Crystal	Space group	Theory	Remark	Highest phonon wavenumber at q = 0 (without LO–TO splitting) [cm-1]
NiPt2Co	#139	EAM (force field)	without LO-TO splitting	245
TaCs2I6	#225	PET-OMat-S (machine-learned potential)	without LO-TO splitting	146
Zn2MoHf2	#65	PET-MAD-S 1.6 (machine-learned potential)	without LO-TO splitting	266
In5AsSb4	Cm	DFT-PBEsol	without LO-TO splitting	204